{"compound": "Ti3AuRh2", "space_group": "P4/mmm", "method": "GGA-PBEsol", "formation energy from the elements [eV/atom]": -0.63}
{"compound": "rhombohedral Cd4Zn3S6Se", "space_group": "R3m", "method": "GGA-PBEsol", "formation energy from the elements [eV/atom]": -0.67}
{"compound": "rhombohedral In2N", "space_group": "R-3m", "method": "SCAN+rVV10", "formation energy from the elements [eV/atom]": 0.18}
{"compound": "cubic ZrAuAl", "space_group": "F-43m", "method": "PET-OMat-S (machine-learned potential)", "formation energy from the elements [eV/atom]": -0.58}